## a free-standing (110) film of 7 cation layers cut from tetragonal (P42/nmc) HfO2, indexed on a 3.6 × 3.6 × 5.2 Å cell, bare, held to its symmetry
one-shot HSE06 on r2SCAN+rVV10 orbitals and geometries results
remark: not checked against measurements
parent-crystal ΔE vs. bulk monoclinic (P21/c): 155.5 meV per cation

## isolated slab with 6 metal-atom layers built from bulk P42/nmc Hf₀.₅Zr₀.₅O₂ in the (110) orientation, indices based on a 3.6 × 3.6 × 5.2 Å unit cell, alternating Hf/Zr layers, 2 substitution(s) of 2 F for one O per 26 Å² on each side
HSE06 on r2SCAN+rVV10 geometries results
remark: not checked against measurements
parent-crystal ΔE vs. bulk monoclinic (P21/c): 124.8 meV per cation

## freestanding (111)-oriented nonpolar Pbcn ZrO₂ thin film with a thickness of 2 cation layers, pristine surface, indexed using lattice parameters 5.0, 5.6 and 5.2 Å
r2SCAN+rVV10 results
remark: not checked against measurements
parent-crystal ΔE vs. bulk monoclinic (P21/c): 142.5 meV per cation